{"compound": "MoV₂Ti", "system": "(110) slab, about 9 Å thick", "method": "HISS", "work function φ [eV]": 4.61}
{"compound": "CoIrSrB₂(100) slab", "space_group": "I-4m2, tetragonal", "system": "5.6 Å film", "method": "HSE12s", "work function φ [eV]": 3.71}
{"compound": "Ni₂Co₃Ir(11-20) slab", "space_group": "P3m1, trigonal", "system": "5.1 Å film", "method": "HSE06", "work function φ [eV]": 4.34}
{"compound": "Ti₃PN(110) slab", "space_group": "Cmcm, orthorhombic", "system": "9.1 Å film", "method": "r²SCAN", "work function φ [eV]": 3.75}
{"compound": "Ag₃PdLa₄(110) slab", "space_group": "P4/mmm, tetragonal", "system": "10.6 Å film", "method": "HSE06", "work function φ [eV]": 2.79}
{"compound": "CuAg₃(11-20) slab", "space_group": "P-6m2, hexagonal", "system": "5.6 Å film", "method": "PBEsol", "work function φ [eV]": 4.32}
{"compound": "IrK₂O₄(001) slab", "space_group": "C2/m, monoclinic", "system": "11.6 Å film", "method": "BEEF-vdW", "work function φ [eV]": 3.38}
{"compound": "Sc2Mn2Ga2C", "space_group": "C2/m", "system": "(100) surface, 13.0 Å film", "method": "r²SCAN", "remark": "doubtful: the cells may be in different spin or electronic states, so their differences needn't come from the stated change", "work function φ [eV]": 4.09}
{"compound": "Au₃GeSb(010) slab", "space_group": "P-1, triclinic", "system": "12.4 Å film", "method": "PBEsol", "work function φ [eV]": 4.64}
{"compound": "Ru₂Mo", "system": "(0001) slab, about 13 Å thick, with Ni for the outermost Ru", "method": "LDA", "work function φ [eV]": 4.60}
{"compound": "GaPt₈(110) slab", "space_group": "I4/mmm, tetragonal", "system": "11.7 Å film", "method": "HISS", "work function φ [eV]": 5.60}
{"compound": "Ga₂Zn₃Ag₃(010) slab", "space_group": "C2/m, monoclinic", "system": "6.8 Å film", "method": "HSE06", "work function φ [eV]": 3.99}
{"compound": "In₄AuNi(101) slab", "space_group": "P4/mmm, tetragonal", "system": "14.6 Å film", "method": "r2SCAN+rVV10", "work function φ [eV]": 4.21}
{"compound": "ThSb", "system": "(110) slab, about 11 Å thick, with La for the outermost Th", "method": "PBEsol", "work function φ [eV]": 3.72}
{"compound": "ZrRh8Sb2", "space_group": "Immm", "system": "(001) surface, 6.1 Å film", "method": "r²SCAN", "work function φ [eV]": 4.76}
{"compound": "Y₃Te₂S₂(001) slab", "space_group": "C2/m, monoclinic", "system": "14.4 Å film", "method": "r2SCAN+rVV10", "work function φ [eV]": 4.14}